Calculated properties

CuTl3Sb2Te2 in P-4m2; r²SCAN; lowest zone-center optical phonon frequency (negative if imaginary) 18.07 cm-1
PbGe3Si in Imm2; PET-MAD-S 1.6 (machine-learned potential); lowest zone-center optical phonon frequency (negative if imaginary) 33.13 cm-1
rhombohedral BiAlO3 in R3c, under biaxial strain of +1.6% in the (11-20) plane; GGA-PBEsol; lowest zone-center optical phonon frequency (negative if imaginary) 75.90 cm-1; ε_∞ (isotropic average) 6.062; static refractive index n(0) averaged over directions 2.462
Ba2PtCu in Amm2; GGA-PBEsol; lowest zone-center optical phonon frequency (negative if imaginary) 66.65 cm-1; electron-phonon coupling constant λ 0.362; electron mean free path λ (300 K) 6.052 nm
TaAs in I41md, +1.5% uniaxial strain along [001]; SOGGA11; lowest zone-center optical phonon frequency (negative if imaginary) 114.4 cm-1
MgHgZn3Se5 in R3m; r²SCAN; lowest zone-center optical phonon frequency (negative if imaginary) 23.10 cm-1; κ_l,avg (300 K) 2.370 W/m·K; phonon thermal conductivity perpendicular to the c-axis at 300 K 3.213 W/m·K; orientation-averaged phonon thermal conductivity at 300 K for isotopically pure material 2.459 W/m·K
ordered Mg0.5Zn0.5S0.75Te0.25 in Amm2; r2SCAN+D3(BJ); lowest zone-center optical phonon frequency (negative if imaginary) 51.78 cm-1; ε_∞ (isotropic average) 5.064; static refractive index n(0) averaged over directions 2.250
AgGaTe2 in I-42d; GGA-PBEsol; lowest zone-center optical phonon frequency (negative if imaginary) 31.19 cm-1; κ_l,avg (300 K) 2.735 W/m·K; phonon thermal conductivity perpendicular to the c-axis at 300 K 2.768 W/m·K; orientation-averaged phonon thermal conductivity at 300 K for isotopically pure material 2.752 W/m·K; vs measured: thermal conductivity 1 W/(m K) (chalcopyrite, 300 K)
Sb4AlNAs4 in I-4; LDA; lowest zone-center optical phonon frequency (negative if imaginary) 52.55 cm-1
NbIrZn in P-62m; PET-OMat-S (machine-learned potential); lowest zone-center optical phonon frequency (negative if imaginary) 60.60 cm-1
ordered AgGaS0.5Te1.5 in C2, 1.5 GPa; r²SCAN; lowest zone-center optical phonon frequency (negative if imaginary) 22.64 cm-1
Ag2GeS3 in Cc, -0.5% biaxial strain in the (010) plane; PET-OMAD-S (machine-learned potential); lowest zone-center optical phonon frequency (negative if imaginary) 24.46 cm-1
WMn2Pt in P4/mmm, -0.8% uniaxial strain parallel to [110]; GGA-PBEsol; lowest zone-center optical phonon frequency (negative if imaginary) 110.9 cm-1
V5Os in Cmmm; MACE-MPA-0 (machine-learned potential); lowest zone-center optical phonon frequency (negative if imaginary) 169.7 cm-1
Sr3VPO8 in R3m; SOGGA; lowest zone-center optical phonon frequency (negative if imaginary) -62.87 cm-1
KCuO in I4/mmm; GGA-PBEsol; lowest zone-center optical phonon frequency (negative if imaginary) 59.12 cm-1; κ_l,avg (300 K) 2.397 W/m·K; phonon thermal conductivity perpendicular to the c-axis at 300 K 2.362 W/m·K; c-axis phonon thermal conductivity κ_ph at T = 300 K 2.467 W/m·K; orientation-averaged phonon thermal conductivity at 300 K for isotopically pure material 2.408 W/m·K
Sn2SiGe5 in Cm, +2% biaxial strain in the (001) plane; GFN1-xTB (tight binding); lowest zone-center optical phonon frequency (negative if imaginary) 38.16 cm-1
Ca2AuGa in Fm-3m; WC; lowest zone-center optical phonon frequency (negative if imaginary) 71.05 cm-1
Sc2AlN3 in Immm; GGA-PBEsol; lowest zone-center optical phonon frequency (negative if imaginary) 125.1 cm-1
A7 Sb, ε_biax = +3% in the (10-10) plane, all other strains zero; GGA-PBEsol; lowest zone-center optical phonon frequency (negative if imaginary) 92.65 cm-1
ZnGa2SiAs4 in I-42m, under biaxial strain of +2% in the (100) plane; GGA-PBEsol; lowest zone-center optical phonon frequency (negative if imaginary) 74.39 cm-1
ZnMn2SnO6 in R3; GGA-PBEsol; lowest zone-center optical phonon frequency (negative if imaginary) 114.8 cm-1
Y2RuNi in P4/mmm; HSE12; lowest zone-center optical phonon frequency (negative if imaginary) 88.30 cm-1
BaOCl in C2/m; rVV10; lowest zone-center optical phonon frequency (negative if imaginary) 71.91 cm-1